Formula; Symmetry; Functional; Compression modulus [GPa]
C5H5Cl3GaN; P21/c; PET-MAD-S 1.6+D3(BJ) (machine-learned potential); 9